According to r²SCAN, MnFe2CoNi2 (Pmmm) (using the MnFe2PtNi2 cell parameters) has a DOS near E_F (about ±0.2 eV) of 0.888 states/eV per atom, a spin polarization ratio near the Fermi energy of -65.77 % and a largest on-site spin moment of 3.679 μ_B.

At the r2SCAN+rVV10 level, SnSiTe3 (P-31m) (+1.5% biaxial strain in the (0001) plane) shows a DOS near E_F (about ±0.2 eV) of 0.409 states/eV per atom, a strain energy of 3.131 meV per atom and a direction-averaged in-plane stress σ_ip (positive for tension) of 1.077 GPa.

According to GGA-PBEsol, Zr3GaN (Cmcm) has a DOS near E_F (about ±0.2 eV) of 0.607 states/eV per atom.

At the GGA-PBEsol level, IrNiCu2 (C2/m) ((100) plane strained biaxially by +2%) shows a DOS near E_F (about ±0.2 eV) of 1.092 states/eV per atom, a mean carrier speed at the Fermi energy of 2.615 10⁵ m/s, a strain energy of 13.51 meV per atom and a direction-averaged in-plane stress σ_ip (positive for tension) of 8.484 GPa.

According to vdW-DF-C09, LaAuSbBi (Pmm2) (-3% uniaxial deformation along [001]) has a DOS near E_F (about ±0.2 eV) of 0.374 states/eV per atom.

At the DFT-LDA level, Li6Si (R-3m) shows a DOS near E_F (about ±0.2 eV) of 0.279 states/eV per atom.

At the DFT-LDA level, CaCuO2 (Cmmm) ((010) plane strained biaxially by -1.5%) shows a DOS near E_F (about ±0.2 eV) of 0.267 states/eV per atom.

At the HSE level, PbIr2S6 (P-31m) shows a DOS near E_F (about ±0.2 eV) of 0.734 states/eV per atom.